Calculations on an In atom (neighbours O at 2.12, 2.12, 2.21, 2.22, 2.30 and 2.33 Å; nearest metal Zn at 2.97 Å; 4.78 Å from the defect) at an O vacancy with one H 2.1 Å away (charge 0; as H on metal; the missing O was bonded to 4 Zn; the metals nearest to the vacant site are Zn at 1.9 Å, Zn at 2.0 Å, Zn at 2.1 Å, Zn at 2.4 Å and Zn at 2.7 Å) in In-Zn-O in the amorphous phase (In:Zn at. ratio 1:5) with DFT (r2SCAN) (remark: a learned potential made the glass; it may ionize in a larger cell; this form is never the stable one in HSE06) yield an atomic s spin population ρs in the PAW sphere of 0.005 electrons, a spin-up minus spin-down p occupancy of the atom's PAW sphere of 0.000 electrons and a spin-up minus spin-down d occupation in the atom's PAW sphere of 0.000 electrons.

Calculations on the reaction O-H* + TiCp2Me2 → O-Ti(C5H5)2Me* + CH4 (first ligand exchange) on anatase TiO2(001) surface hydroxylated with 4.7 singly coordinated (terminal) OH per nm² (surface cell area 1.28 nm²) with ωB97M-V//r²SCAN+rVV10 (remark: r2SCAN+rVV10 missed its lab check on barriers) yield an activation energy from the adsorbed state of 0.51 eV, a transition-state energy relative to the separated reactants of -0.29 eV, a reverse barrier from the adsorbed products of 2.24 eV and an overall activation energy, largest rise from any state to a later one, with desorption included of 0.51 eV.

With ωB97M-V on a saddle from the learned potential OrbMol-v2, we obtain for the gas-phase ligand exchange NbCp(CO)4 + AlCl3 → NbCl(CO)4 + AlCpCl2 (remark: not checked against measurements; DFT didn't confirm this saddle) an electronic energy of the transition state for step 2 of 2 on the singlet pathway relative to the separated reactants of 38.0 kJ mol⁻¹.

With rev-vdW-DF2, we obtain for H2(ads) → 2 H(ads) on Al-terminated Al3Ta(110), Cl precoverage 8.6 nm⁻² (1.4 nm² surface supercell) (remark: this method missed its lab check on clean surfaces' barriers; the layer has a lower arrangement that the search missed; the surface itself rearranges; may include a further rebuilding of the surface; the saddle is mainly another motion than the bond's breaking; it binds differently on the clean surface) a change in transition-state energy from the clean surface, with both energies relative to the gas of -0.22 eV.

With r²SCAN+rVV10, we obtain for the band of the Si-O stretch of OH bonded to Si and Sn (one mode per cell) at the reacting site before the step Sn-O-H* + HfCl4 → Sn-O-HfCl3* + HCl (earlier: SnCl4 binds at O-H and loses Cl as HCl, then H2O replaces the grafted group's Cl with OH, releasing HCl (three times)) on α-cristobalite SiO2(101) with 4.9 single silanols per nm² (1.6 nm² cell) (remark: not checked against measurements) an IR intensity per cell with the field normal to the surface of 42 km/mol.

With RPBE//rev-vdW-DF2, we obtain for the Si3H8* → SiH3SiHSiH3* + H* step on Si-terminated CoSi2(111) at an N,N'-diisopropylacetamidinate (iPr-amd) precoverage of 1.3 nm⁻² (1.49 nm² cell, iPr-amd: N,N'-diisopropylacetamidinate) (remark: not checked against measurements; an adsorbed state may be short-lived) a ΔE of reaction with adsorbates at infinite separation of 0.47 eV.

Calculations on the reaction Cu(hfac)2(g) + 2 Al(CH3CH(CH2)CH3)3(g) → CuAl2(s) + 4/7 Hhfac(g) + 6/7 CF2CCHCCF(g) + 6 CH3C(CH2)CH3(g) + 20/7 CO(g) + 6 HF(g) (Hhfac: hexafluoroacetylacetone (enol), hfac: hexafluoroacetylacetonate) with RPBE//rev-vdW-DF2 (remark: this method missed its lab check, putting depositions too far uphill) yield an E_elec(products) − E_elec(reactants) of 4.23 eV, a ΔG at 200 °C with each gas at 1 bar of -6.90 eV, a ΔG at 300 °C with each gas at 1 bar of -9.03 eV and a ΔG at 400 °C with each gas at 1 bar of -11.16 eV.

With HISS, we obtain for interstitial O in beta-Ga2O3 [C2/m] (net spin 1 μB at charge +1 and 0 μB at charge 0) an offset ΔQ of the potential energy curve minima for charge states +1 and 0 of 3.29 amu^½ Å and a max. atomic displacement, +1/0 of 0.37 angstrom.

With HISS, we obtain for N on O's site near the interface of amorphous HfO2 on amorphous InGaZn4O7 (2.9 Å into the amorphous InGaZn4O7 from interface 2, at a site bonded to 1 Ga + 3 Zn) (remark: one site in one model; includes a wider rearrangement of the stack; not converged with the cell's size; its depth differs with its charge; the same calculation in HSE06 missed its lab check) a thermodynamic charge-state transition energy (+5/+4) measured from the valence band top of amorphous InGaZn4O7 of 1.33 eV.

Calculations on an additional tin atom in the amorphous Ta40W35Si25 matrix (relaxation started from the biggest holes in the network, averaged over sites) with RPBE on r²SCAN geometries (remark: not checked against measurements; a learned potential made the glass; an estimate, as the glass settled further at some sites) yield a solution energy relative to bulk Sn of 1.93 eV.

Calculations on the etch step (*Si)3CH + NF2(g) → (*Si)3C• + NHF2(g) (NF2• taking H) on 4H-SiC(000-1), with one H on each top C atom (0.98 nm² cell) with transition-state theory on HSE06-D3(BJ)//r²SCAN+rVV10 with a CCSD(T) cluster correction (remark: this method missed its lab check on barriers; its electronic state is in doubt; on the hexagonally stacked one of this polytype's two terraces; semilocal DFT tends to lower or remove radicals' barriers; the products lie above the transition state) yield a log₁₀ of the surface reaction rate constant k (s⁻¹) from the adsorbed state at 25 °C of -4.1.

With r²SCAN+rVV10 with spin–orbit coupling, we obtain for the cross-layer V_Se–S_Se complex in freestanding single-layer 2H-WSe2 (remark: such values missed their lab check) a (0/-1) level relative to the valence band maximum of 1.29 eV, a (0/-1) level's depth below the conduction band minimum of 0.12 eV and an ε(0/-1) − E_vac of -3.80 eV.

Calculations on a W atom (bonded to 1 O at 2.03 Å, 8 W at 2.58 to 3.26 Å and 1 Al at 3.22 Å; 2.1 Å from the defect's centre; in the electrode's outer plane) at an O vacancy (1.4 Å outside the electrode's outer plane) in a stack of W(110)/a-Al2O3/W(110) MIM structure with 6.2 added oxygen atoms per nm² with PBEsol ΔSCF on r²SCAN geometries (remark: atoms' shifts narrowly missed their lab check; one small model of the interface; the stack has a lower, rebuilt form) yield a W 4f7/2 BE (vs. EF, calibrated to one measured line) of 31.04 eV, a W 4f core-level shift (CLS) referenced to the mean binding energy within the electrode in the absence of the defect of -0.12 eV, a W 4f ΔBE (initial-state part, ref. mean BE inside the electrode without the defect) of -0.06 eV and a core-hole relaxation part of the W 4f chemical shift with respect to the average line inside the electrode in the pristine structure of -0.06 eV.

Calculations on Ni(CH2CHCH2)2* on Ni/Si-terminated NiSi(111) precovered with 5.2 Cl*/nm² (1.16 nm² surface supercell) with rev-vdW-DF2 (remark: the layer rearranges into a higher form than its reference, and a lower one may exist; the search may have missed a lower arrangement of the layer) yield a closest Ni(ads)–Si(surf) contact of 2.23 angstrom, a closest C(ads)–Si(surf) contact of 1.94 angstrom, a closest C(ads)–Ni(surf) contact of 2.24 angstrom, a r_max(Ni–C), adsorbate-internal bonds of 2.27 angstrom and a r_max(C–C), adsorbate-internal bonds of 1.49 angstrom.

With HSE06-D3(BJ) on r²SCAN+rVV10 geometries, we obtain for one Ar atom on free-standing monolayer h-BN with a 13-atom hole (the three rings about one B) whose 9 rim atoms each carry one H (in its physisorption well) a computed E_gap(Γ) for a sheet supercell of 92 atoms of 5.69 eV.

Calculations on the dissociation of adsorbed TaF5 into adsorbed TaF4 and adsorbed F on the Si-terminated (10-12) surface of TaSi2 precovered with 15.7 F per nm² (1.53 nm² surface supercell) with RPBE//rev-vdW-DF2 (remark: the layer has a lower arrangement that the search missed; the surface itself rearranges; counts from the reactant's rearranged layer; the search may have missed a lower arrangement of the layer; may include a further rebuilding of the surface; any barrier to entering the layer is left out) yield a TS energy vs. gas-phase reactant of 1.06 eV.

Calculations on the removal of one surface atom as H2O(g) on fluorinated HfO2(001) (monoclinic), 7.6 bridging F nm⁻², after adsorption of 7.6 HF nm⁻² (surface unit cell of 1.05 nm²) with rev-vdW-DF2//r²SCAN+rVV10 (remark: not checked against measurements; a rebuilt layer, which a real surface needn't reach; an upper bound; the starting surface has a lower form) yield a ΔE_rem (minimum over sites found, any ligands supplied by the surface) of 0.94 eV.

Calculations on an O atom (neighbours In at 2.08 Å (which has 6 O), In at 2.09 Å (6 O), In at 2.16 Å (6 O)) in amorphous In-Ga-Zn-O (In:Ga:Zn = 2:1:1) (quenched sample no. 8, free of defects, convolved with a 1 eV broadening function, energies calibrated on the observed peak of ZnO) with r²SCAN with half a core hole (remark: not checked against measurements; a learned potential made the glass) yield a maximum cross-section σ_max of the 1st of 2 O K-edge absorption peaks of 1.11 Mb and an oxygen K-edge photoabsorption cross section at peak 2 of 2 of 0.95 Mb.

Calculations on cyclo[CH(SiH3)CHCHCHCH]/HfSi(210) (Si termination, b < c < a) with r²SCAN+rVV10//rev-vdW-DF2 (remark: the same calculation in rev-vdW-DF2 missed its lab check) yield a ΔE_ads (negative for stable adsorption) of -2.07 eV and a ΔEf (vs. SiH4(g), CH4(g), H2(g)) of 4.69 eV.

Calculations on Si2H6 adsorbed on Si-terminated C54-TiSi2(111) precovered with 5.9 I per nm² (1.36 nm² cell) with RPBE//rev-vdW-DF2 (remark: the layer has a lower arrangement that the search missed; a rough estimate, and no saddle) yield an E_pen through the adlayer (relative to the gas phase) of 0.52 eV.

Calculations on an In atom (bonded to 4 O and 1 H; to 5 O without the defect; 1.98 Å from the defect) at an O vacancy holding one H (charge -1; as H on metal; the missing O was bonded to 1 In, 1 Ga and 1 Zn; nearest metals Ga at 1.7 Å, Zn at 1.7 Å, In at 2.4 Å, Ga at 2.6 Å and In at 2.9 Å) in amorphous InGaZnO4 with DFT (r2SCAN) (remark: such values missed their lab check, which had only other elements; a learned potential made the glass; it may ionize in a larger cell; metals trap two of the electrons, and in HSE06 such forms are almost never as stable as charge +1) yield a ¹¹⁵In quadrupolar coupling constant C_Q of -261 MHz and an EFG tensor asymmetry of 0.26.

Calculations on a near-interface O vacancy in a-SiO2/β-Ga2O3(-201) (6.1 Å from interface 2 on the β-Ga2O3 side, 4-fold Ga-coordinated site) with HISS (remark: one site in one model; a metastable level in HSE06; the same calculation in HSE06 missed its lab check) yield a (+1/0) charge-state transition level above the valence-band edge of β-Ga2O3 of 3.30 eV.

Calculations on Be on Ti's site in amorphous Ti35Al15N50 (mean over sites) with RPBE on r²SCAN geometries (remark: not checked against measurements; a learned potential made the glass; only 1 site gave a value; sites were chosen for an easy hop of the host's atom) yield an Eb(solute–V_Ti), neighbouring pair, positive for attraction of -0.47 eV, a barrier to jump into a neighbouring Ti vacancy of 0.34 eV and an activation energy of the vacancy hop relative to that of Ti itself (difference in barriers minus vacancy binding) of 0.29 eV.

Calculations on an O atom (bonded to 1 H at 0.99 Å and 2 In at 2.26 to 2.30 Å; bonded to the added H; 4.5 Å into the bixbyite In2O3 from the interface) at Mg on In's site with added H (charge 0; 3.8 Å into the bixbyite In2O3 from the interface) in a stack of a-Al2O3/bixbyite In2O3(001) with r²SCAN ΔSCF on HSE06 geometries (remark: atoms' shifts narrowly missed their lab check; one small model of the interface) yield a change in the same atom's O 1s binding energy on introducing the defect of 1.55 eV.

Calculations on a Si dangling bond (backed by three C) with added O near the interface of nitrided SiO2 on the polar faces of 4H-SiC (interface 1 of nitrided SiO2 on Si-face 4H-SiC (0001), 0.7 Å into the 4H-SiC) with hybrid DFT (HSE06) (remark: one site in one model; the site was built around H, so may be tight; a lower structure may be missing; the passivant also bonds to other atoms; not checked against measurements) yield a passivation reaction energy Er w.r.t. O2 molecules, with the Fermi energy at the centre of the 4H-SiC band gap (negative values exothermic) of -3.89 eV and a passivation reaction energy (negative if exothermic) from H2O, releasing H2 (Fermi level at mid-gap of 4H-SiC) of -1.28 eV.

With rev-vdW-DF2, we obtain for decomposition of surface-bound W(cyclo-CCHCHCHCHCH) to adsorbed W and adsorbed cyclo-CCHCHCHCHCH on tungsten (110) (remark: this method puts whole depositions too far uphill; an adsorbate's ring lies on the surface, and has nearly left its metal) a ΔE of reaction with adsorbates at infinite separation of 0.47 eV.

With hybrid DFT (HSE06), we obtain for O_i point defect near the interface of a-Hf0.5Zr0.5O2 on a-SiO2 (depth of 5.8 Å in amorphous Hf0.5Zr0.5O2 from interface 2, 2 O neighbor(s) in charge state +2, 1 Hf and 2 Zr neighbor(s) in charge state -2) (remark: one site in one model; a metastable level; the defect moves or rebonds away from this site; not converged with the cell's size; its depth differs with its charge; this method missed its lab check) a thermodynamic charge-state transition energy (-1/-2) measured from the valence band top of amorphous Hf0.5Zr0.5O2 of 1.22 eV, a (-1/-2) charge transition level below the CBM of amorphous Hf0.5Zr0.5O2 of 4.09 eV, a thermodynamic charge-state transition energy (-1/-2) measured from the valence band top of amorphous SiO2 of 1.80 eV and a (-1/-2) charge transition level below the CBM of amorphous SiO2 of 5.67 eV.

With DFT (r2SCAN), we obtain for ZnS [P63mc] (wurtzite structure, in tension along [10-10], other stresses relaxed) a lowest normal-mode frequency of a small supercell at tensile strain ε = 15% (centre-of-mass translations omitted, negative for an unstable mode) of 1.66 THz.

Calculations on Pd on Zn's site in wurtzite ZnO [P63mc] (charge +1, spin 3/2, about C3v symmetry, nucleus: O with 3 Zn at 2.01 to 2.02 Å and 1 Pd at 2.03 Å, 2.03 Å from the atom with the most spin, mean of 3 alike) with PBEsol on HSE06 geometries yield an a_iso(¹⁷O) of -16.2 MHz, an anisotropic part b of the ¹⁷O hyperfine interaction (A∥ = a_iso + 2b) of -9.30 MHz, a ¹⁷O quadrupole coupling constant of -2.75 MHz and a Voronoi atomic spin population ρ of 0.292 electrons.

Calculations on the band of the N-H stretch of NH bonded to three Ta (12 modes per cell) on θ-TaN(0001), with a full layer of NH in the places of the next N (0.9 nm² supercell) with DFT (PBEsol) (remark: not checked against measurements; this method's intensities are noisy here, and weak ones by twofold or more; an idealized termination) yield an IR intensity per cell with the field normal to the surface of 0.7 km/mol.

With LAK with a full core hole on r²SCAN geometries, we obtain for an O atom (neighbours Ga at 1.90 Å (which has 4 O), Ga at 1.93 Å (4 O), Zn at 2.04 Å (4 O), In at 2.33 Å (5 O); 3.16 Å from the defect) at an O vacancy (charge 0; the missing O was bonded to 2 In and 2 Zn; nearest metals In at 1.5 Å, Zn at 1.8 Å, Zn at 2.2 Å, Ga at 3.0 Å and In at 3.1 Å) in amorphous In-Ga-Zn-O (In:Ga:Zn = 1:1:4) (remark: such values missed their lab check; a learned potential made the glass) an O K-edge XAS onset shift vs. the same atom in the defect-free structure of 0.84 eV and an O K-edge XAS spectral centroid relative to that of the same atom in the absence of the defect of 0.28 eV.

With RPBE on r²SCAN geometries, we obtain for dissolved Ti in Ni3Si [Pm-3m] (rich limits set by the pure elements or spontaneous vacancies, ignoring other compounds) (remark: not checked against measurements) a Q_int (equilibrium, Ni-rich, from the most stable site) of 5.59 eV and a Q_int (equilibrium, Si-rich, from the most stable site) of 4.67 eV.